Task: estimate the r2SCAN meta-GGA result for the 84 O atoms in amorphous indium zinc oxide with an atomic In:Zn ratio of 1:2 (non-defective cell, melt-quench realization 4) (remark: such values missed their lab check; a learned potential made the glass).
Answer: mean size of the quadrupole coupling C_Q of ¹⁷O (over all) 2.64 MHz, mean size of the quadrupole coupling C_Q of ¹⁷O (over the 12 bonded to 3 metals) 3.90 MHz, mean size of the quadrupole coupling C_Q of ¹⁷O (over the 68 bonded to 4 metals) 2.41 MHz and mean size of the quadrupole coupling C_Q of ¹⁷O (over the 4 bonded to 5 metals) 2.64 MHz

Task: estimate the r2SCAN meta-GGA result for the 105 O atoms in amorphous mixed oxide of indium, gallium and zinc in the atomic proportions 10:1:1 (non-defective cell, melt-quench realization 7) (remark: such values missed their lab check; a learned potential made the glass).
Answer: mean size of the quadrupole coupling C_Q of ¹⁷O (over all) 3.12 MHz, mean size of the quadrupole coupling C_Q of ¹⁷O (over the 42 bonded to 3 metals) 4.36 MHz and mean size of the quadrupole coupling C_Q of ¹⁷O (over the 62 bonded to 4 metals) 2.32 MHz